MgPuS2 (space group P-3m1) was studied in r2SCAN, where its magnetic moment per atom equals 0.5 μ_B/atom.
Co9Ge4B2 (space group I-42m) was studied in r2SCAN, where its Ge local moment equals -0.03 μ_B and its B local moment equals -0.05 μ_B.
Pt7Ga3 (space group C2/m) was studied in r2SCAN, where its elastic modulus c46 equals -5.5 GPa.
Within r2SCAN+rVV10, Sr8NiAg2 (space group C2/m) is found to have a plasma frequency of 1.80 eV, a root-mean-square Fermi velocity of 3.07 ×10⁵ m/s, a bulk resistivity × electron mean free path of 49.6 ×10⁻¹⁶ Ω m², a minimum plasma frequency of 1.66 eV, a maximum plasma energy ħω_p of 1.91 eV and a resistivity × MFP along the best axis of 44.2 ×10⁻¹⁶ Ω m².